Computed values

Compound	Symmetry	Theory	Remark	Energy of mixing from CoNiB and CoPtB in the Fmmm structure [meV/atom]
Co4NiPt3B4	Amm2	DFT-PBE	doubtful: it includes the strain energy of another functional's geometry	-33.72